According to DFT-r2SCAN, La3Pd2Al4 (C2/m, No. 12) has a plasma frequency of 2.91 eV, an RMS Fermi velocity of 3.31 ×10⁵ m/s, a resistivity–mean free path product (ρλ) of 21.4 ×10⁻¹⁶ Ω m², a smallest intraband plasma frequency of 2.64 eV, a largest principal plasma frequency of 3.05 eV and a ρ0λ along the best axis of 20.3 ×10⁻¹⁶ Ω m². At the r2SCAN+rVV10 level, La2Ir (P-3m1, No. 164) shows a plasma frequency of 3.74 eV, an RMS Fermi velocity of 4.82 ×10⁵ m/s, a resistivity–mean free path product (ρλ) of 18.4 ×10⁻¹⁶ Ω m², a smallest intraband plasma frequency of 3.72 eV, a largest principal plasma frequency of 3.76 eV and a ρ0λ along the best axis of 16.7 ×10⁻¹⁶ Ω m².